First-principles data

compound	space group	theory	crystal density [g/cc]	energy above the convex hull of competing phases [meV atom⁻¹]	atomization energy per atom [eV atom⁻¹]
Mg<sub>3</sub>ScN<sub>3</sub>	P6<sub>3</sub>/mmc	r2SCAN meta-GGA	3.14	94	4.55
Mg<sub>3</sub>HfO<sub>5</sub>	Pc	r2SCAN meta-GGA	5.87	34	6.07